Calculated properties

Co9NiIr2 (P-62m) by r2SCAN+rVV10 -> mean density of states in a window of roughly ±0.4 eV centred on EF 0.799 states/eV per atom, spin polarization ratio near the Fermi energy -53.10 %, largest on-site spin moment 1.956 μ_B, mixing energy relative to Co3Ni and Co3Ir in the P-6m2 structure -27.10 meV atom⁻¹